First-principles data

compound; symmetry; case; expt.; functional; result
zincblende AlN; -; -; band gap = 5.34 eV (zinc blende, indirect); GW (G0W0 from LDA); theoretical energy band gap 4.9 eV
AlInN2; Cm, No. 8; -; Al0.5In0.5N (alloy, wurtzite, P63mc): optical gap = 2.56 eV (film, sputtered on sapphire, degenerate n-type 10^20-10^21 cm-3, Burstein-Moss shifted); mBJ; theoretical energy band gap 2.1 eV
Ge4S7Se; R3m; -; -; PBE; "crystallographic density D_x 3.990 g/cm³; mean distance to the closest neighbouring atom 2.446 Å; cell length a 7.075 Å; c-axis lattice parameter 17.11 Å; ⟨d⟩ from the Ge site to its 6 NNs 2.458 Å"
NbCoS4; -; free-standing 2D crystal, +0.5% uniaxial strain along a shortest lattice vector; -; PBE; EA 5.2 eV